First-principles data

- rutile SnO2 (space group P42/mnm), interstitial Sb, in the lowest form on its migration path: HSE06 (remark: not checked against measurements) relaxation volume (charge +3, Fermi level at the valence band top) 24.6 Å³, relaxation volume (charge +3, Fermi level at the conduction band bottom) 51.0 Å³
- corundum (alumina), complex of Hf replacing Al and Zr replacing Al, ground-state structure at each charge state q: DD-r2SCAN (remark: not checked against measurements) relaxation volume (charge -1, Fermi level at the valence band top) 26.0 Å³, relaxation volume (charge -1, Fermi level at the conduction band bottom) 17.9 Å³
- 4H-SiC (space group P63mc), F on C's site next to Ti on Si's site, in its lowest form at each charge: r2SCAN (remark: not checked against measurements) relaxation volume (charge 0) 9.9 Å³, slope of the formation energy with tensile biaxial strain in the (001) plane (charge 0) -21 meV/%, slope of the formation energy with tensile strain under uniaxial stress along [100] (charge 0, minimum over orientations) -24 meV/%, slope of the formation energy with tensile strain under uniaxial stress along [100] (charge 0, maximum over orientations) -1 meV/%
- rhombohedral lanthanum aluminate (space group R-3c), complex of N replacing O and a missing Al atom, ground-state structure at each charge state q: r2SCAN (remark: rough, as the host's stress is far from linear; the pair may not be bound; not checked against measurements) relaxation volume (charge -3, Fermi level at the valence band top) 11.0 Å³, relaxation volume (charge -3, Fermi level at the conduction band bottom) 13.8 Å³
- diamond-cubic germanium (space group Fd-3m), complex of a substitutional Bi atom and a substitutional Ga atom, ground-state structure at each charge state q: r2SCAN relaxation volume (charge 0) 16.6 Å³, slope of the formation energy with tensile biaxial strain in the (001) plane (charge 0) -97 meV/%, slope of the formation energy with tensile strain under uniaxial stress along [110] (charge 0) -47 meV/%
- cubic diamond (carbon), substitutional Pt atom, ground-state structure at each charge state q: DD-r2SCAN relaxation volume (charge +1, Fermi level at the valence band top) 13.8 Å³, relaxation volume (charge +1, Fermi level at the conduction band bottom) 14.7 Å³, slope of the formation energy with tensile biaxial strain in the (001) plane (charge +1, Fermi level at the valence band top) -722 meV/%, slope of the formation energy with tensile strain under uniaxial stress along [110] (charge +1, Fermi level at the valence band top, minimum over orientations) -402 meV/%, slope of the formation energy with tensile strain under uniaxial stress along [110] (charge +1, Fermi level at the valence band top, maximum over orientations) -312 meV/%
- zinc-blende indium phosphide, complex of As replacing P and a missing P atom, in the most stable geometry along its diffusion pathway: DD-r2SCAN (remark: a rival form or path lies close; the same calculation in r2SCAN missed its lab check) relaxation volume (charge -1, Fermi level at the valence band top) -20.2 Å³, relaxation volume (charge -1, Fermi level at the conduction band bottom) -34.3 Å³
- fcc silver, Ga-vacancy complex, in the most stable geometry along its diffusion pathway: PBEsol (remark: this method missed its lab check) relaxation volume -6.8 Å³
- rock-salt magnesium oxide, complex of Ga replacing Mg and a missing O atom, ground-state structure at each charge state q: r2SCAN (remark: not checked against measurements) relaxation volume (charge 0) 6.9 Å³
- wurtzite GaN (space group P63mc), Fe on Ga's site next to Mg on Ga's site, in its lowest form at each charge: DD-r2SCAN (remark: not checked against measurements) relaxation volume (charge 0) 3.1 Å³, slope of the formation energy with tensile biaxial strain in the (001) plane (charge 0) -105 meV/%, slope of the formation energy with tensile strain under uniaxial stress along [100] (charge 0, minimum over orientations) -49 meV/%, slope of the formation energy with tensile strain under uniaxial stress along [100] (charge 0, maximum over orientations) -29 meV/%
- beta-Ga2O3 (space group C2/m), N on O's site next to Zn on Ga's site, in its lowest form at each charge: DD-r2SCAN (remark: the pair may not be bound; not checked against measurements) relaxation volume (charge -1, Fermi level at the valence band top) 5.9 Å³, relaxation volume (charge -1, Fermi level at the conduction band bottom) -1.3 Å³
- zinc-blende gallium arsenide (space group F-43m), complex of N replacing As and a missing Ga atom, ground-state structure at each charge state q: DD-r2SCAN relaxation volume (charge -2, Fermi level at the valence band top) -30.6 Å³, relaxation volume (charge -2, Fermi level at the conduction band bottom) -67.0 Å³, slope of the formation energy with tensile biaxial strain in the (001) plane (charge -2, Fermi level at the valence band top, minimum over orientations) 139 meV/%, slope of the formation energy with tensile biaxial strain in the (001) plane (charge -2, Fermi level at the valence band top, maximum over orientations) 177 meV/%, slope of the formation energy with tensile strain under uniaxial stress along [110] (charge -2, Fermi level at the valence band top, minimum over orientations) 39 meV/%, slope of the formation energy with tensile strain under uniaxial stress along [110] (charge -2, Fermi level at the valence band top, maximum over orientations) 135 meV/%
- Al3Zr (space group I4/mmm), interstitial C next to a vacancy of Al, vacancy on the 4c Al site, D023 structure: r2SCAN relaxation volume (200-site supercell) 4.8 Å³, distance from the defect atom to the nearest Al atom 1.97 Å, distance from the C defect atom to the center of the vacant site 2.00 Å, Bader charge of the C defect atom -2.83 e
- monoclinic zirconia, complex of C replacing O and Mg replacing Zr, ground-state structure at each charge state q: HSE06 (remark: not checked against measurements) relaxation volume (charge +2, Fermi level at the valence band top) 1.3 Å³, relaxation volume (charge +2, Fermi level at the conduction band bottom) 0.1 Å³, slope of the formation energy with tensile biaxial strain in the (001) plane (charge +2, Fermi level at the valence band top) -6 meV/%, slope of the formation energy with tensile strain under uniaxial stress along [100] (charge +2, Fermi level at the valence band top) 5 meV/%
- HZO (space group Pc), complex of C replacing O and Y replacing Hf, ordered alloy, lowest-energy configuration for each charge state: HSE06 (remark: not checked against measurements) relaxation volume (charge -1, Fermi level at the valence band top) 10.5 Å³, relaxation volume (charge -1, Fermi level at the conduction band bottom) 8.8 Å³, slope of the formation energy with tensile biaxial strain in the (001) plane (charge -1, Fermi level at the valence band top) -84 meV/%, slope of the formation energy with tensile strain under uniaxial stress along [100] (charge -1, Fermi level at the valence band top) -51 meV/%
- Ru2Al3 (space group I4/mmm), O at a vacancy of Ru near Ru on Al's site, replacing one 2a Al atom: r2SCAN relaxation volume (245-site supercell) 2.1 Å³, distance from the defect atom to the nearest Al atom 1.79 Å, Bader charge of the O defect atom -1.93 e
- cuprite cuprous oxide, complex of Zn replacing Cu and a missing O atom, ground-state structure at each charge state q: HSE06 (remark: not checked against measurements) relaxation volume (charge 0) -13.9 Å³
- diamond cubic Si (space group Fd-3m), S on Si's site next to a vacancy of Si, in its lowest form at each charge: r2SCAN relaxation volume (charge -1, Fermi level at the valence band top) -18.2 Å³, relaxation volume (charge -1, Fermi level at the conduction band bottom) -15.3 Å³, slope of the formation energy with tensile biaxial strain in the (001) plane (charge -1, Fermi level at the valence band top, minimum over orientations) 112 meV/%, slope of the formation energy with tensile biaxial strain in the (001) plane (charge -1, Fermi level at the valence band top, maximum over orientations) 194 meV/%, slope of the formation energy with tensile strain under uniaxial stress along [110] (charge -1, Fermi level at the valence band top, minimum over orientations) 18 meV/%, slope of the formation energy with tensile strain under uniaxial stress along [110] (charge -1, Fermi level at the valence band top, maximum over orientations) 164 meV/%
- m-hafnium oxide, complex of S replacing O and Si replacing Hf, ground-state structure at each charge state q: r2SCAN (remark: not checked against measurements) relaxation volume (charge 0) 9.7 Å³, slope of the formation energy with tensile biaxial strain in the (001) plane (charge 0) 14 meV/%, slope of the formation energy with tensile strain under uniaxial stress along [100] (charge 0) -41 meV/%
- w-aluminum nitride, complex of Li replacing Al and Zn replacing Al, ground-state structure at each charge state q: r2SCAN (remark: the spin is unsure; not checked against measurements) relaxation volume (charge 0) 7.3 Å³, slope of the formation energy with tensile biaxial strain in the (001) plane (charge 0) -189 meV/%, slope of the formation energy with tensile strain under uniaxial stress along [100] (charge 0, minimum over orientations) -69 meV/%, slope of the formation energy with tensile strain under uniaxial stress along [100] (charge 0, maximum over orientations) -64 meV/%
- CuAu-type InGaAs2, complex of Be replacing Ga and Te replacing As, ordered alloy, lowest-energy configuration for each charge state: HSE06 (remark: not checked against measurements) relaxation volume (charge 0) -1.2 Å³, slope of the formation energy with tensile biaxial strain in the (001) plane (charge 0) 5 meV/%, slope of the formation energy with tensile strain under uniaxial stress along [100] of the tetragonal cell (charge 0, minimum over orientations) -6 meV/%, slope of the formation energy with tensile strain under uniaxial stress along [100] of the tetragonal cell (charge 0, maximum over orientations) 12 meV/%
- BN (space group F-43m), Ti on B's site, in its lowest form at each charge: r2SCAN (remark: not checked against measurements) relaxation volume (charge -1, Fermi level at the valence band top) 13.4 Å³, relaxation volume (charge -1, Fermi level at the conduction band bottom) 12.8 Å³, slope of the formation energy with tensile biaxial strain in the (001) plane (charge -1, Fermi level at the valence band top) -514 meV/%, slope of the formation energy with tensile strain under uniaxial stress along [110] (charge -1, Fermi level at the valence band top) -259 meV/%
- calcium fluoride (space group Fm-3m), complex of O replacing F and a missing F atom, ground-state structure at each charge state q: r2SCAN (remark: not checked against measurements) relaxation volume (charge 0) 1.1 Å³, slope of the formation energy with tensile biaxial strain in the (001) plane (charge 0, minimum over orientations) -22 meV/%, slope of the formation energy with tensile biaxial strain in the (001) plane (charge 0, maximum over orientations) -2 meV/%, slope of the formation energy with tensile strain under uniaxial stress along [110] (charge 0, minimum over orientations) -6 meV/%, slope of the formation energy with tensile strain under uniaxial stress along [110] (charge 0, maximum over orientations) -1 meV/%
- wurtzite zinc oxide, complex of In replacing Zn and N replacing O, ground-state structure at each charge state q: r2SCAN (remark: not checked against measurements) relaxation volume (charge 0) 7.8 Å³, slope of the formation energy with tensile biaxial strain in the (001) plane (charge 0) -81 meV/%, slope of the formation energy with tensile strain under uniaxial stress along [100] (charge 0) -21 meV/%